DFT results

Q: What does HSE06 on r2SCAN geometries give for a Ga atom (bonded to 5 O; 3.96 Å from the defect) at an O vacancy holding one H (charge -1; as H on metal; the missing O was bonded to 1 In, 1 Ga and 2 Zn; nearest metals Ga at 1.7 Å, Zn at 1.9 Å, In at 2.4 Å, Zn at 2.5 Å and Ga at 3.5 Å) in amorphous InGaZnO4 cooled from the melt at 3 K/ps (remark: such values missed their lab check; a learned potential made the glass; it may ionize in a larger cell; metals trap two of the electrons, and in HSE06 such forms are almost never as stable as charge +1)?
A: The ⁷¹Ga quadrupolar coupling constant C_Q is 16.2 MHz.